First-principles data

polar o-phase (Pca21) ZrO2 (100) film with 4 layers of metal ions and vacuum on both sides, P ∥ c, 2 H2O(ads) per face, 26 Å² cell by one-shot HSE06 on r2SCAN+rVV10 orbitals and geometries (remark: not checked against measurements; sensitive to the arrangement of H) => change in ionisation energy from the bare film (from the bulk band edge, mean of both faces) -1.60 eV
a free-standing (110) film of 8 cation layers cut from monoclinic (P21/c) HfO2, with 3 HCl taken up on each face per 38 Å² cell by one-shot HSE06 on r2SCAN+rVV10 orbitals and geometries (remark: not checked against measurements; some molecules are loosely bound and turn easily; sensitive to the arrangement of H) => change in ionisation energy from the bare film (from the bulk band edge, mean of both faces) 2.60 eV
free-standing (001) slab of monoclinic (P21/c) Hf0.5Zr0.5O2 with 6 cation layers, 2 H2O adsorbed on each side of the slab per 27 Å² cell, alternating Hf and Zr cation planes by one-shot HSE06 on r2SCAN+rVV10 orbitals and geometries (remark: not checked against measurements; sensitive to the arrangement of H) => change in ionisation energy from the bare film (from the bulk band edge, mean of both faces) -1.34 eV
free-standing slab model of the anatase (I41/amd) TiO2 (100) surface containing 8 cation layers, 2×1 supercell, 2 NH3 adsorbed on each surface per 72 Å² cell by one-shot HSE06 on r2SCAN+rVV10 orbitals and geometries (remark: not checked against measurements; sensitive to the arrangement of H) => change in ionisation energy from the bare film (from the bulk band edge, mean of both faces) -1.25 eV
isolated slab of 6 cation layers cut parallel to the (001) plane of β-Ga2O3 (space group C2/m), 12.2 × 3.0 × 5.8 Å cell setting, 2×1 lateral supercell, uptake of 2 NH3 per 37 Å² of each surface by one-shot HSE06 on r2SCAN+rVV10 orbitals and geometries (remark: not checked against measurements; sensitive to the arrangement of H) => change in ionisation energy from the bare film (from the bulk band edge, mean of both faces) -3.36 eV